{"formula": "Pt2SiGe3", "sg": "#8", "xc": "PBEsol", "density of states within about 0.2 eV of the Fermi energy [states/eV per atom]": 0.347}